Within transition-state theory on optB88-vdW//r2SCAN+rVV10, the reaction [C5H13O2Si]* + Mo(CO)6 → [C5H13O2Si]Mo(CO)5* + CO at a full inhibitor layer of trimethoxy(propyl)silane (bound by Si(nPr)(OMe)3 + H* → SiC5H13O2* + CH4O; 2.8 per nm²), less one molecule per cell, on amorphous SiO₂ with 4.1×10¹⁴ OH/cm² (1.45 nm² supercell, gas pressure 10 Pa) (remark: not checked against measurements; one patch of a glass that a learned potential made; the slab has a lower form; with estimated vibrations) is found to have a log10 of the rate constant from the adsorbed state in s⁻¹ at 250 °C of -3.6.
Within transition-state theory on rev-vdW-DF2//r2SCAN+rVV10, the reaction [C4H9S]* + SiH2(NEt2)2 → NEt2* + [C4H9S]SiH2(NEt2) (SiH2(NEt2)2 = bis(diethylamino)silane) at a full inhibitor layer of butanethiol (bound by BuSH → C4H9S* + ½ H2; 5.9 per nm²) on clean Mo(110) surface (1.54 nm² supercell, gas pressure 10 Pa) (remark: not checked against measurements; a structure isn't fully relaxed; from a constrained structure, not a true saddle; with estimated vibrations) is found to have a log10 of the rate constant from the adsorbed state in s⁻¹ at 250 °C of -60.1.